formula & symmetry & functional & remark & min. phonon freq. (imag. as negative) [cm^-1] & phonon cutoff frequency [cm^-1] \\
\hline
NiPt2Ge & I4/mcm & r2SCAN meta-GGA & has imaginary modes & -57 & 240 \\